First-principles data

aqueous cleavage of the Si-H bond of Si(OH)-H on an edge of a ten-atom cage cut from silicon and capped with H, as on a (100) face (a cluster model of silicon) by water (helped by NH3), plus 3 explicit H2O, etchant conc. 1 M, proceeding associatively
functional: LC-ωPBE-D3(BJ)/SMD//B3LYP-D4
remark: this method missed its lab check; rough, as its top isn't a saddle
Gibbs free energy barrier at 25 °C (largest rise from the reactants or any preceding minimum): 75.8 kJ/mol
base-10 logarithm of the per-bond Eyring rate in s⁻¹ at 25 °C and an etchant concentration of 1 mol L⁻¹: -0.5

rupture of the Si–N linkage of Si(CH3)2(NH2)-NHSiH3 (a molecular model of SiCN) on attack by HF together with H3PO4 in water, microsolvated by 3 additional H2O, c(preassociated etchant) = 1 mol/L, associative path
functional: ωB97M-V/SMD//B3LYP-D4
remark: this method missed its lab check; ωB97M-V's Si-N barriers are far below those from measured etch rates
Gibbs free energy barrier at 25 °C (largest rise from the reactants or any preceding minimum): 29.2 kJ/mol
common logarithm of the transition-state theory (TST) rate per bond per second with 1 molar pre-associated etchant at 25 °C: 7.7

oxidation of the Ge-Sn bond in the GeSn cluster model Ge(OH)3-SnH3 by aqueous peracetic acid, with 3 extra water molecules treated explicitly, 1 mol L⁻¹ etchant, oxidation via a multistep mechanism
functional: PBE0-D3(BJ)/SMD//B3LYP-D4
remark: this method missed its lab check
Gibbs free energy barrier at 25 °C (largest rise from the reactants or any preceding minimum): 81.9 kJ/mol
base-10 logarithm of the per-bond Eyring rate in s⁻¹ at 25 °C and an etchant concentration of 1 mol L⁻¹: -1.6

hydrolytic Si–O bond cleavage in the tin silicate cluster Si(OH)3-OSn(OH)3 with aqueous H3O⁺ as the acid, 3 additional explicit water molecules, 1 M etchant, associative pathway, not the lowest path found
functional: r²SCAN-D4/SMD//B3LYP-D4
remark: this method missed its lab check; the metal has fewer neighbors than in many solids, so may react far more easily than its film; the metal may hold too few waters; forms with a further bridge, which can be much lower, were left out
Gibbs free energy barrier at 25 °C (largest rise from the reactants or any preceding minimum): 59.7 kJ/mol